First-principles data

AgAu (010) surface (space group Pmmn, no. 59), slab thickness = 10.1 Å by SevenNet-0 (machine-learned potential) → specific surface energy 0.9 J m⁻²
AlNaSSe (112̄0) surface (space group R3m, no. 160), slab thickness = 9.0 Å by PET-OMAD-S (machine-learned potential) → specific surface energy 0.5 J m⁻²
ZnBaAsF (100) surface (space group P4/nmm, no. 129), slab thickness = 6.3 Å by PET-MAD-S 1.6 (machine-learned potential) → specific surface energy 0.7 J m⁻²
Zr2CN (space group P4/mmm), (110) surface, 11.5 Å film by LDA (remark: doubtful: it includes the strain energy of another functional's geometry) → specific surface energy 1.8 J m⁻²
Nb2Cr2CN (space group P4mm), (110) surface, 8.5 Å film by PBE (remark: doubtful: it includes the strain energy of another functional's geometry) → specific surface energy 1.9 J m⁻²
TaSi₂ (001) surface (space group I4/mmm, no. 139), slab thickness = 12.2 Å by PET-OMAD-S (machine-learned potential) → specific surface energy 2.1 J m⁻²
ordered GaAs₀.₂₅Sb₀.₇₅ (010) surface (space group Cm, no. 8), slab thickness = 4.3 Å by SevenNet-0 (machine-learned potential) → specific surface energy 0.3 J m⁻²
Al₆AsP₂Sb₃ (010) surface (space group Cm, no. 8), slab thickness = 12.4 Å by PBE (remark: doubtful: it includes the strain energy of another functional's geometry) → specific surface energy 0.6 J m⁻²
BaH2 (space group Pnma), (010) surface, 10.3 Å film by optB88-vdW (remark: doubtful: it includes the strain energy of another functional's geometry) → specific surface energy 0.6 J m⁻²
hcp Al (101̄0) surface (space group P6₃/mmc, no. 194), slab thickness = 9.8 Å by WC (remark: doubtful: it includes the strain energy of another functional's geometry) → specific surface energy 0.9 J m⁻²; vs experimental value: Al (Fm-3m): mean surface energy = 0.98 J/m² (solid-vapor surface)
A-type Lu₂O₃ (0001) surface, slab thickness = 11.5 Å by PBEsol (remark: doubtful: it includes the strain energy of another functional's geometry) → specific surface energy 0.9 J m⁻²
Ag (0001) surface (space group R3̄m, no. 166), slab thickness = 21.0 Å by PET-OMAD-S (machine-learned potential) → specific surface energy 1.0 J m⁻²; vs experimental value: Ag (Fm-3m): mean surface energy = 1.14 J/m² (crystal-vapour)
RuB2-type OsB₂ (100) surface, slab thickness = 4.3 Å by PBEsol → specific surface energy 3.1 J m⁻²
NiLaC₂ (010) surface (space group Amm2, no. 38), slab thickness = 6.9 Å by PBE → specific surface energy 1.6 J m⁻²
zinc-blende AlP (space group F-43m), (110) surface, 5.8 Å film by SevenNet-l3i5 (machine-learned potential) → specific surface energy 0.9 J m⁻²
beta-SbO2 (space group C2/c), (001) surface, 11.7 Å film by PBEsol → specific surface energy 1.3 J m⁻²
D024 Pd₃Hf (0001) surface, slab thickness = 16.3 Å by PET-OMAD-S (machine-learned potential) → specific surface energy 1.7 J m⁻²
BiIn (100) surface (space group P4/nmm, no. 129), slab thickness = 7.4 Å by PET-OMat-S (machine-learned potential) → specific surface energy 0.3 J m⁻²
monoclinic ZrO₂ (001) surface, slab thickness = 5.2 Å by PET-OMat-S (machine-learned potential) → specific surface energy 1.1 J m⁻²; vs experimental value: ZrO2 (monoclinic, P21/c): mean surface energy = 1.9 J/m² (surface enthalpy, derived from calorimetric data)
rock-salt ZrN (space group Fm-3m), (001) surface, 9.1 Å film by PW91 (remark: doubtful: it includes the strain energy of another functional's geometry) → specific surface energy 1.5 J m⁻²
VO₂(R), (100)-oriented surface, slab thickness = 6.8 Å by LDA (remark: doubtful: it includes the strain energy of another functional's geometry) → specific surface energy 1.2 J m⁻²
Ge₃Si₂C (010) surface (space group Cm, no. 8), slab thickness = 5.4 Å by PBEsol → specific surface energy 1.2 J m⁻²
AlInCdO₄ (112̄0) surface (space group R3m, no. 160), slab thickness = 8.4 Å by RPBE (remark: doubtful: it includes the strain energy of another functional's geometry) → specific surface energy 0.6 J m⁻²
GaAlN2 (space group P3m1), (11-20) surface, 9.5 Å film by PBEsol (remark: doubtful: it includes the strain energy of another functional's geometry) → specific surface energy 2.1 J m⁻²